Simulation summary

1. Ba2C2Te in C2/m: HISS lowest optical phonon at the zone centre (negative if imaginary) 70.08 cm⁻¹
2. NiAu5Pd2 in C222: r2SCAN density of states within about 0.4 eV of the Fermi level 0.796 states/eV per atom, highest zone-centre vibration of the computed cell 192.6 cm⁻¹, energy of mixing from Ni3Pd and Au3Pd in the I4/mmm structure 61.82 meV/atom